* ordered In0.25Ga0.75S (space group #156), on the lattice of InGa3Se4: rVV10 calculated lowest direct bandgap 0.267 eV